Simulation summary

## hydrogen transfer from adsorbed N(CH3)2 to the Si-terminated TiSi(210) surface (b < c < a setting) to form adsorbed CH3NCH2
RPBE//rev-vdW-DF2 results
remark: not checked against measurements
reaction energy for separately adsorbed reactants and products: 0.38 eV

## the aqueous equilibrium [Mn(NO3)(H2O)5]⁺ ⇌ [Mn(NO3)(OH)(H2O)4] + H⁺, ligand, in any protonation state: nitrate
LC-ωPBE-D3(BJ)/SMD//B3LYP-D4 with no outer waters and a literature proton hydration energy results
remark: the same calculation in ωB97M-V/SMD missed its lab check; the method's mean absolute error on like measurements is 4.1 log units
negative base-10 logarithm of the acid dissociation constant at 25 °C: 12.2

## alpha-Al2O3 (space group R-3c), N on O's site, charge +3
r2SCAN results
atoms-in-molecules (AIM) charge of one oxygen atom 1.8 Å from the defect's center: -1.08 e
atoms-in-molecules (AIM) charge of one oxygen atom 2.0 Å from the defect's center: -1.10 e
q_Bader(Al) averaged over 2 atoms 2.0 Å from the defect center: 2.50 e
atoms-in-molecules (AIM) charge of one aluminum atom 2.1 Å from the defect's center: 2.49 e
q_Bader(O) averaged over 2 atoms 2.6 Å from the defect center: -1.67 e
atoms-in-molecules (AIM) charge of one aluminum atom 2.7 Å from the defect's center: 2.49 e

## Σ17 [1-10] symmetric tilt grain boundary on the (223) plane of diamond-type Ge
r2SCAN results
remark: a lower structure may exist; may depend on the cell's size
radius of the largest interstitial hole, to the nearest nucleus: 2.98 Å